Simulation summary

formula; case; functional; remark; TS energy vs. gas-phase reactant [eV]
N2H4* dissociation to NH2NH* + H* on (CH3)3CN/Mo(110) with 2.9 (CH3)3CN species/nm²; 1.75 nm² cell; RPBE//rev-vdW-DF2; any barrier to entering the layer is left out; 0.58